amorphous InGaO_x (In/Ga = 3/1), O atom (bonded to 3 In at 2.01 to 2.16 Å), pristine structure from quench run 2; LAK on r2SCAN geometries (remark: such values missed their lab check; a learned potential made the glass); quadrupole coupling C_Q of ¹⁷O: 3.43 MHz